First-principles data

When one H2O molecule in La₂Si₂O₇ with an amorphous structure is calculated with transition-state theory on PBE0-D3(BJ) on r2SCAN+rVV10 geometries (remark: not checked against measurements; a learned potential made the glass; may hold only below about 10^-4 Pa; for the intact gas, which may also react with the glass; uncertain by an order of magnitude or more; a real film may be far more permeable; in some cells what the saddle joins is unconfirmed, or the barrier is only a lower bound for its path, or a lower path may be missing), the log10 permeability in mol/(m s Pa) at 25 °C (dilute-gas limit, median of 5 cells) is -30.8.